DFT-r2SCAN gives AgYSe2 (space group P3m1, no. 156) a B0 of 57 GPa.
the Boltzmann equation for a metal (on r2SCAN's electron-phonon coupling, with PBEsol's spin-orbit correction) gives NiAs-type ScTe (space group P63/mmc) (spin-orbit: if heavy) a phonon-limited electrical resistivity at 300 K (r2SCAN, including any spin-orbit correction) of 44.19 μΩ-cm, a minimum eigenvalue of the electron-phonon resistivity tensor ρe-ph at 300 K of 28.45 μΩ-cm, a ratio of the resistivity along the least conductive direction to that along the most conductive of 2.15, an electron mean free path λ at 300 K (r2SCAN, with any SOC correction) of 4.8 nm, an electron Drude lifetime τD at T = 300 K from r2SCAN, with spin–orbit correction if any of 11.4 fs and an electrical resistivity of a square nanowire 8 nm wide at 300 K (r2SCAN, with any SOC correction) of 38.6 μΩ-cm.
DFT-r2SCAN predicts that AgAs2 (space group P21/c, no. 14) has a shear modulus of elasticity of 22 GPa and a Young's modulus of elasticity of 59 GPa.
Boltzmann equation in r2SCAN predicts that Sn2MgO5 (space group Cmcm, no. 63) has a wave-like tunneling fraction of the lattice thermal conductivity at 300 K from the Boltzmann transport equation with r2SCAN of 3.12 %, a ratio of maximum to minimum directional lattice thermal conductivity at 300 K from the Boltzmann transport equation with the r2SCAN functional of 1.20, a worst-direction phonon thermal conductivity kph at 300 K (Boltzmann transport, r2SCAN) of 9.99 W/m-K, an average frequency-normalised phonon linewidth at 300 K (Boltzmann transport, r2SCAN) of 2.29 % and a lattice thermal conductivity (κxx + κyy + κzz)/3 at 300 K in r2SCAN of 11.17 W/m-K.
DFT-r2SCAN gives CaTe2 (space group Pa-3, no. 205) a shear modulus of elasticity of 12 GPa and a Young's modulus of elasticity of 33 GPa.
revTPSS gives Y2InSi2 (space group P4/mbm) a mean atomic volume of 21.2 Å³ per atom.
DFT-r2SCAN gives NaTl6In7S14 (space group R-3) a shear modulus of elasticity of 26 GPa and a Young's modulus of elasticity of 66 GPa.
Boltzmann equation in r2SCAN+U gives CuSiBO4 (space group I-4) (temperature: 300) a directionally averaged κL at 300 K (BTE, r2SCAN+U) of 8.33 W/m-K, a lattice thermal conductivity along the least conductive direction at 300 K (r2SCAN+U) of 8.20 W/m-K, a κL,max/κL,min at 300 K from the r²SCAN+U phonon BTE of 1.02, a mean fractional linewidth ⟨Γ/ω⟩ at T = 300 K from the r2SCAN+U phonon Boltzmann equation of 1.98 % and a wave-like tunneling fraction of the lattice thermal conductivity at 300 K from the Boltzmann transport equation with r2SCAN+U of 3.29 %.
r2SCAN+rVV10 gives PbSr3Se2S2 (space group P4/mmm, no. 123) a D_calc of 5.03 g/cm3, a ΔE vs. competing phases of 18 meV/atom and an energy of cohesion of 4.55 eV/atom.
DD-RSH-CAM with spin-orbit coupling gives La2Pb6Ca7Ge6Si3O34 (space group Pm, no. 6) a calculated smallest vertical gap relative to the band gap Eg, both from DD-RSH-CAM of 0.02 eV.
DFT-HSE06 gives osarsite (OsAsS) (space group P21/c, no. 14) a calculated bandgap energy of 1.92 eV. When it is measured, the band gap is 1.3 eV.
Boltzmann equation in r2SCAN+U predicts that InNi2YO7 (space group Imma, no. 74) (temperature: 300) has an average lattice thermal conductivity at 300 K (r2SCAN+U) of 4.33 W/m-K, a κ_lat along the lowest-conductivity axis (T = 300 K, BTE, r²SCAN+U) of 4.18 W/m-K, a κL,max/κL,min at 300 K from the r²SCAN+U phonon BTE of 1.10, an average frequency-normalised phonon broadening at 300 K at the r2SCAN+U level of 2.3 % and a wave-like tunneling fraction of the lattice thermal conductivity at 300 K from the Boltzmann transport equation with r2SCAN+U of 13.67 %.
DFT-r2SCAN predicts that PaLuO4 (space group R-3m, no. 166) (temperature: 300) has a κL along the highest-κ direction at 300 K (r2SCAN, BTE) of 7.36 W/m-K, a direction-averaged phonon thermal conductivity of the isotopically pure crystal at 300 K from the Boltzmann transport equation with r2SCAN of 7.20 W/m-K, a Γ_4ph/Γ_total of heat-carrying phonons at 300 K (r2SCAN, BTE) of 7.5 %, a phonon mean free path at 50% cumulative lattice thermal conductivity at 300 K (BTE, r2SCAN) of 18.4 nm, a lattice thermal conductivity along the a axis at 300 K from the Boltzmann transport equation with r2SCAN of 7.36 W/m-K and a κL along b at 300 K (r2SCAN, phonon BTE) of 7.36 W/m-K.
DFT-r2SCAN gives V3B8 (space group Fmmm, no. 69) a shear modulus of elasticity of 232 GPa and a Young's modulus of elasticity of 536 GPa.
DFT-r2SCAN predicts that Al2SiB2 (space group P3m1, no. 156) has an E_f of 0.12 eV/atom.
Boltzmann equation in PET-OMat, on a structure that the potential relaxed and DFT didn't predicts that GeV2O6 (space group C2/m) (temperature: 300) (remark: without scattering by spins) has an average κL at 300 K (MLIP, BTE) of 15.43 W/m-K, a lattice contribution to the thermal conductivity at 300 K, maximum over all directions (Boltzmann transport, machine-learnt potential) of 22.21 W/m-K, a MLIP-BTE phonon thermal conductivity at 300 K, minimised over all directions of 11.20 W/m-K, a max-to-min anisotropy ratio of the phonon thermal conductivity at 300 K from BTE calculations with a machine-learned force field of 1.98, a direction-averaged LTC in the isotopically pure limit at 300 K (MLP-based phonon BTE) of 15.56 W/m-K and a lattice thermal conductivity along the a axis at 300 K from the Boltzmann transport equation with a machine learning interatomic potential of 12.42 W/m-K.